hydroxylated α-cristobalite SiO₂(101) (4.9 OH/nm², single silanols), etch step (*NH)SiF(CH3)2 + HF(g) → *NH2 + SiF2(CH3)2(g) (HF breaking the last Si-N back bond), 1.63 nm² cell by r²SCAN+rVV10 (remark: this method missed its lab check on barriers) → activation energy E_a with respect to the adsorbed reactant state 0.57 eV, transition state energy E_TS referenced to the free reactants 0.17 eV, backward barrier from the surface-bound products 1.24 eV
H-covered Ge(111) with one adatom bound to each topmost Ge, etch step (*Ge)2GeF2 + HF(g) + HF(g) → (*Ge)GeF3 + *GeH + HF(g) (HF breaking the Ge-Ge back bond, with a second HF as the proton's relay; once the site has reacted with 1 HF), 1.25 nm² cell by HSE06-D3(BJ)//r²SCAN+rVV10 with a ωB97M-V cluster correction (remark: r2SCAN+rVV10 missed its lab check on barriers; a lower path may exist) → activation energy E_a with respect to the adsorbed reactant state 2.83 eV, transition state energy E_TS referenced to the free reactants 1.97 eV, backward barrier from the surface-bound products 2.37 eV
H-covered Si(111) with one adatom bound to each topmost Si, etch step (*Si)SiI3 + I2(g) → *SiI + SiI4(g) (I2 breaking the last Si-Si back bond; once the site has reacted with 2 HI), 1.15 nm² cell by HSE06-D3(BJ)//r²SCAN+rVV10 (remark: r2SCAN+rVV10 missed its lab check on barriers; a higher saddle may lie on the way; a lower path may exist; other bonds change too; the etchant has already bound at the start; the saddle may be that of another motion) → activation energy relative to an intermediate 1.66 eV, transition state energy E_TS referenced to the free reactants 0.53 eV